Calculated properties

Formula	Space group	System	Theory	Remark	Result
clean Ru(0001) surface	-	C atom (bonded to 2 H, C and Ru) of intact adsorbed RuCpEt(CO)2, θ = 0.99 nm⁻²	r2SCAN ΔSCF on r2SCAN+rVV10 geometries	its lab check passed, but had no case like this; at best metastable, as a reacted form is lower	binding energy of the C 1s photoemission line (zero at the Fermi level, calibrated using one measured line) 283.44 eV
gas-phase dissociation OsMe → Os + CH3	-	-	r2SCAN-D4//ωB97X-D3(BJ)	not checked against measurements	BDE at 0 K 2.70 eV
amorphous phase of InGaZnO4 (3 K/ps quench)	-	In atom (bonded to 6 O; 3.52 Å from the defect) at an O vacancy holding two H (charge +2; as one H on metal and a hydroxyl; the missing O was bonded to 2 In and 1 Ga; nearest metals Ga at 1.9 Å, In at 2.0 Å, In at 2.3 Å, Ga at 3.3 Å and Zn at 3.6 Å)	r²SCAN	such values missed their lab check, which had only other elements; a learned potential made the glass; the sign means little, as η is near 1	indium-115 quadrupolar coupling C_Q -138 MHz; ηQ 0.94
clean Mo(110) surface	-	tetrakis(dimethylamido)hafnium adsorbed on a full inhibitor layer of bis(dimethylamino)dimethylsilane (bound by SiMe2(NMe2)2 → SiC6H17N2* + ½ H2; 2.0 per nm²), supercell area 1.54 nm², p_gas = 10 Pa	transition-state theory on r2SCAN+rVV10	not checked against measurements; with estimated vibrations	log10 θeq of the intact molecule at 250 °C, neglecting reactions -9.6
gaseous ScOBr	-	name: bromooxoscandium	ωB97M-V//ωB97X-D3(BJ)	-	Br 4p contribution to the hole orbital after ionisation without geometry relaxation 66 %; O 2p contribution to the hole orbital after ionisation without geometry relaxation 30 %; r_rms (ionized orbital, vertical ionization) 2.1 Å
β-Ga2O3 (C2/m) with Nb on 4.17% of the Ga sites (1.6×10²¹ cm⁻³)	-	periodic array of neutral dopants, site beside 6 O, at the undoped r2SCAN lattice, site symmetry m, no spin-orbit coupling	LAK on r2SCAN geometries	the same calculation in HSE06 missed its lab check; dopant states pin the Fermi level, so the carrier count is an estimate	optical band gap widening of the undoped host with the same number of electrons in the rigid-band model 0.633 eV; optical effective mass m*_opt from rigidly filling the undoped host's conduction band with as many electrons 0.362 mₑ; bare plasma energy for the same number of electrons in the rigid bands of the undoped host 1.23 eV
rupture of the Si–N bond of Si(NH2)3-NH2 (a molecular model of silicon nitride) by the OH⁻ anion together with the N(CH3)4⁺ cation in water	-	associative mechanism, 3 additional explicit waters, preformed etchant complex at 1 mol/L	LC-ωPBE-D3(BJ)/SMD//B3LYP-D4	this method missed its lab check; in ωB97M-V/SMD it lies below a neighboring minimum, so is no barrier from that side	G_rel of the 2nd TS (H transfer, 25 °C, reference: reactants at infinite separation) 42.3 kJ mol⁻¹
Ge dangling bond (backed by two Si and one Ge) with added F near the interface of SiO2 on relaxed Si0.25Ge0.75(001)	-	within Si0.25Ge0.75, 0.9 Å from interface no. 1	HISS	one site in one model; the site was built around H, so may be tight; a lower structure may be missing; not checked against measurements	F binding energy at fixed charge state q = 0 (free-atom reference, positive = bound) 4.94 eV; energy released on binding a free F atom when EF lies at the top of the Si0.25Ge0.75 valence band 4.94 eV; energy cost of removing the bound F as a free atom with EF at mid-gap of Si0.25Ge0.75 4.88 eV; binding energy relative to an isolated F atom with the Fermi level at the conduction band minimum of Si0.25Ge0.75 (positive = bound) 4.33 eV
platinum dialuminide	Fm-3m	CaF2-type, under uniaxial tensile stress along [100]	RPBE	-	σ_true at 1% tensile strain 0.81 GPa; σ_true at 2.5% tensile strain 1.94 GPa; σ_true at 5% tensile strain 3.69 GPa; σ_true at 7.5% tensile strain 5.35 GPa
reaction SiI* + H* → HI* + Si* on Si-terminated tetragonal MoSi2(112) precovered with 7.3 Si per nm²	-	A = 1.24 nm²	rev-vdW-DF2	this method missed its lab check on clean surfaces' barriers; an adsorbed state may be short-lived; the surface itself rearranges; the layer rearranges into a lower form than its reference; the search may have missed a lower arrangement of the layer; only an estimate, as no saddle converged	reverse activation energy relative to the separately adsorbed products 1.12 eV
gas-phase electron-impact dissociative ionization NClBr2 + e⁻ → Br⁺ + NClBr + 2e⁻	-	-	CCSD(T)//ωB97X-D3(BJ)	not checked against measurements	Eth (thermochemical, 0 K) 12.79 eV
H-terminated Si(100)-(2×1), one H per surface dimer atom	-	full inhibitor layer of butanal (bound by butanal + H* → C4H9O*), A = 1.18 nm², θ = 6.8 molecules nm⁻²	r2SCAN+rVV10	this layer may not form	highest occupied level of the slab relative to vacuum -4.11 eV; vacuum-referenced conduction band minimum (CBM) of the slab -2.67 eV
substitutional fluorine impurity (F_O) in an amorphous oxide of Ga and Zn in the atomic ratio 5:1	-	O site, d(O–Ga) = 1.81, 1.84 Å and d(O–Zn) = 2.08 Å in the pristine structure, EF = E_CBM, chemical potentials from ½F2 and ½O2	HSE	a learned potential made the glass; not checked against measurements; one site in one model	formation energy in charge state +1 0.33 eV; formation energy in charge state -1 0.51 eV
reaction Pt(MeCp)(CH2)(CH3)2* → Pt(MeCp)(CH3)2* + CH2* on Pt(111)	-	-	rev-vdW-DF2	-	stretched Pt-C bond length in the TS geometry (bond breaking) 2.21 Å; ν_imag of the transition state (magnitude, slab frozen) 62 1/cm; q_Bader(ads) at the TS 0.24 e; zero-point energy correction to the forward activation energy -0.02 eV
HfZrO4	Pc	vacancy of Zr, net spin 1 μB at charge -1 and 0 μB at charge -2	HISS	such values missed their lab check	vertical optical emission energy, conduction band to defect, charge -1 before capture 2.41 eV; vertical excitation energy from the defect level to the CBM, initial charge state -2 5.77 eV
Rh	Fm-3m	jump of one solute Nb atom into a neighboring Rh vacancy, 2.69 Å jump with fractional vector 0, 0.5, 0.5	PBEsol + a wind-force scattering model	the same calculation in r2SCAN missed its lab check; its sign is often wrong in transition metals	wind effective valence times resistivity, K, with the current parallel to the atomic jump (negative sign for a wind force along the electron flow) 105 uOhm cm
Pca2₁ Hf0.25Zr0.75O2 with 3.12% Ge on the cation sites	-	zero external stress, random alloy modelled by one Zr24Hf7GeO64 SQS	r²SCAN	not checked against measurements	average ion-clamped dielectric constant ε∞ 4.94
amorphous 2:2:1 indium-gallium-zinc oxide	-	In atom (bonded to 5 O; 2.73 Å from the defect) at interstitial H (charge +1; as a hydroxyl; nearest metals Ga at 2.3 Å, Ga at 2.5 Å, Zn at 2.6 Å, In at 2.7 Å and Zn at 3.2 Å)	LAK on r2SCAN geometries	such values missed their lab check, which had only other elements; a learned potential made the glass	indium-115 quadrupolar coupling C_Q -265 MHz
manganese–indium neutral-atom pair in isolation	-	lowest potential curve found, separated-atom asymptote set to zero	scalar-relativistic MP2	not checked against measurements	pair potential V(r) at r = 2.4 Å 0.472 eV; pair potential V(r) at r = 2.6 Å 0.060 eV
amorphous 5:1:3 indium-gallium-zinc oxide	-	In atom (bonded to 5 O; 2.94 Å from the defect) at interstitial H (charge +1; as a hydroxyl; nearest metals In at 2.5 Å, In at 2.7 Å, Zn at 2.8 Å, In at 2.9 Å and In at 3.0 Å)	r²SCAN	not checked against measurements; a learned potential made the glass; without the cell's charged background, about 0.2 eV higher per unit of positive charge; with the core hole its sign may differ	In 1s BE shift (initial state only) vs. mean In BE of the defect-free film -0.15 eV; change in the atom's initial-state In 1s binding energy on introducing the defect 0.04 eV
the reaction CH2C(CH)N* → CH2CCH* + N* on Al-terminated θ-CuAl2(001)	-	-	harmonic transition-state theory on optB88-vdW//rev-vdW-DF2	the same calculation in rev-vdW-DF2 missed its lab check on barriers; the surface itself rearranges	log₁₀ of the forward rate constant kf (s⁻¹) at 200 °C -0.1; log₁₀ of the forward rate constant kf (s⁻¹) at 300 °C 2.3; log₁₀ of the forward rate constant kf (s⁻¹) at 400 °C 4.0
gas-phase dissociative electron attachment e⁻ + Sn(vinyl) → Sn + C2H3⁻	-	-	PBE0-D3(BJ)//ωB97X-D3(BJ)	not checked against measurements; an atom's spin-orbit lowering may be too small	Eth (thermochemical, 0 K) 2.09 eV
6-atom Ru cluster on TiN(111) terminated by a complete O layer at the positions of the next N layer	-	no reaction with the surface	r2SCAN+rVV10	this method missed its lab check; an idealized termination	energy of the heaped or upright form less the flat-lying form -2.16 eV
amorphous indium gallium zinc oxide (In:Ga:Zn = 3:2:1 in atomic ratio) with interstitial hydrogen	-	in charge state +1, bonded as H–O(Zn)2(In) with O–Zn 1.97, 2.16 Å and O–In 2.22 Å, next O 1.86 Å from H	r²SCAN	a learned potential made the glass; this method's wavenumbers just missed their lab check	ν_O-H (harmonic) 3349 1/cm; r(O–H) 0.984 Å; H Bader charge 0.60 e
the gas-phase reaction Ta(vinyl)Cl4 → TaHCl4 + C2H2	-	-	transition-state theory on ωB97M(2)//PBE0-D3(BJ)	not checked against measurements; the saddle lies below the separated products	common logarithm of the unimolecular rate coefficient in the high-pressure limit (s⁻¹), 200 °C -5.2; common logarithm of the unimolecular rate coefficient in the high-pressure limit (s⁻¹), 300 °C -2.0; common logarithm of the unimolecular rate coefficient in the high-pressure limit (s⁻¹), 400 °C 0.4
Si–C scission (cluster: SiF3-CH3, model for: low-k OSG, etchant: HF, solvent: water)	-	no further explicit waters, etchant at 1 mol/L, direct path with no adduct	PBE0-D3(BJ)/SMD//B3LYP-D4	this method missed its lab check	Gibbs energy of activation at 25 °C taken as the largest increase from the reactants or any preceding minimum 163.3 kJ mol⁻¹; log10 of the pseudo-first-order Eyring rate constant per bond in s⁻¹ at 25 °C and 1 mol/L etchant -15.8
beta-silicon nitride	-	C dopant on a N site next to a vacant N site (C_{N}–Va_{N}), charge -1, spin 1/2, on the N site with 3 Si at a mean 1.73 Å and the N site with 3 Si at a mean 1.74 Å, about Cs symmetry, nucleus: N with 3 Si at 1.72 to 1.77 Å, 1.77 Å from the atom with the most spin	DD-PBE0 on HSE06 geometries	-	isotropic part of the nitrogen-14 hyperfine tensor 32.8 MHz; b(¹⁴N) in A∥ = a + 2b 3.82 MHz; ¹⁴N quadrupole coupling constant e²qQ/h -2.28 MHz; atomic spin population (Voronoi partitioning) 0.081 electrons
a-InZnO (In:Zn = 1:5)	-	O atom (bonded to 3 In; 3.13 Å from the defect) at interstitial H (charge -1; as a hydroxyl; nearest metals Zn at 2.4 Å, Zn at 2.5 Å, In at 2.6 Å, Zn at 2.7 Å and In at 2.9 Å)	r²SCAN	such values missed their lab check; a learned potential made the glass; it may ionize in a larger cell; metals trap two of the electrons, and in HSE06 such forms are almost never as stable as charge +1	¹⁷O quadrupolar coupling constant C_Q 3.78 MHz; ηQ 0.35
α-alumina	-	Cl dopant on an O site next to a H interstitial (Cl_{O}–H_{i}), charge +2, C1 symmetry, local vibrational mode: the 2nd highest of 3, a bend or wag of H across its bond to O	r²SCAN	-	harmonic vibrational frequency 1264 1/cm; harmonic vibrational frequency of the deuterated defect (H → D) 934 1/cm; harmonic vibrational frequency with ¹⁸O substituted for ¹⁶O at an O site 0.99 Å from the defect H atom 1262 1/cm
LaPdTl	P-62m	at the r2SCAN equilibrium geometry	r2SCAN + Boltzmann transport with a constant mean free path	not checked against measurements	three-axis average of the transverse orbital MR at a field-mean free path product of 100 T nm 2.3 %; three-axis average of the transverse orbital MR at a field-mean free path product of 1000 T nm 55 %; relative resistivity change from orbital motion in a longitudinal magnetic field, averaged over three axes at Bℓ = 100 T nm 1.1 %; relative resistivity change from orbital motion in a longitudinal magnetic field, averaged over three axes at Bℓ = 1000 T nm 20 %
tetragonal (P42/nmc) ZrO2 with Sc on 6.25% of the cation sites and Mo on 3.12% of the cation sites	-	stress-free, one quasi-random Zr29Sc2MoO64 cell	r2SCAN+rVV10	not checked against measurements	arithmetic mean of the Voigt and Reuss bulk moduli 188 GPa; GH 67 GPa
gas-phase dissociation MgCl(OMe) → Mg(OMe) + Cl	-	-	ωB97M-V//ωB97X-D3(BJ)	not checked against measurements	BDE at 0 K 4.87 eV